Simulation summary

clean (-111) facet of m-ZrO2, top Zr atom (originally bonded to 6 O) carrying 2 OCH3 (the surface has 2 H on its O atoms), 1.33 nm² cell; r2SCAN+rVV10; outward relaxation of the Zr atom: -0.02 Å